{"compound": "Co₅Fe", "space_group": "Cm, monoclinic", "system": "[001], [010] shear strain component = +3.6%", "method": "MACE-MPA-0 (machine-learned potential)", "E_strained − E_unstrained [meV atom⁻¹]": 2.757, "shearing stress [GPa]": 2.238}
{"compound": "SnS2", "system": "sheet, +3% biaxial strain in its plane", "method": "DFT-PBEsol", "E_strained − E_unstrained [meV atom⁻¹]": 18.08, "mean in-plane stress (σxx + σyy)/2 (negative in compression) [N/m]": 2.392}
{"compound": "ordered Cd₀.₅Zn₀.₅S₀.₅Se₀.₅", "space_group": "P3m1, trigonal", "system": "-1% isotropic strain within the (0001) plane", "method": "DFT-PBE", "E_strained − E_unstrained [meV atom⁻¹]": 1.620, "mean in-plane stress σ∥ (positive = tensile) [GPa]": -0.961}
{"compound": "CoRuAl2", "space_group": "P4/mmm", "system": "-1.5% uniaxial strain along [001]", "method": "MACE-MPA-0 (machine-learned potential)", "E_strained − E_unstrained [meV atom⁻¹]": 2.796, "uniaxial stress (tension positive) [GPa]": -4.864}
{"compound": "AsCd₂I", "space_group": "P3m1, trigonal", "system": "[0001], [11̄00] shear strain component = +1.5%", "method": "PET-OMAD-S+D3(BJ) (machine-learned potential)", "E_strained − E_unstrained [meV atom⁻¹]": 0.013, "shearing stress [GPa]": 0.007}
{"compound": "SbTe₃Tl₃", "space_group": "R3m, rhombohedral", "system": "[11̄00], [0001] shear strain component = +4.5%", "method": "PET-MAD-S 1.6 (machine-learned potential)", "E_strained − E_unstrained [meV atom⁻¹]": 1.131, "shearing stress [GPa]": 0.211}
{"compound": "rocksalt indium mononitride", "system": "+2.4% isotropic strain within the (001) plane", "method": "DFT-PBEsol", "E_strained − E_unstrained [meV atom⁻¹]": 11.56, "mean in-plane stress σ∥ (positive = tensile) [GPa]": 6.051}
{"compound": "SeTe₅Zn₆", "space_group": "P3m1, trigonal", "system": "uniaxial strain ε = -2% along [11̄00]", "method": "Stillinger-Weber (force field)", "E_strained − E_unstrained [meV atom⁻¹]": 2.273, "uniaxial stress (tension positive) [GPa]": -1.367}